Compound	Symmetry	System	Method	Remark	Result
anti-CdCl2-type Cs₂O	-	native oxygen interstitial (Oᵢ)	HSE06	further charges may be stable	ε(−2/0) − Ev 1.80 eV; Ec − ε(−2/0) 0.47 eV
AlCuCOCl₄	P-1, no. 2	(0 1 1) face, terminated by O (out of OCl) over C, Cl (out of OCl) and Cu	r2SCAN+rVV10	-	out-of-plane displacement of outer oxygen atoms (positive away from the slab centre) 0.04 angstrom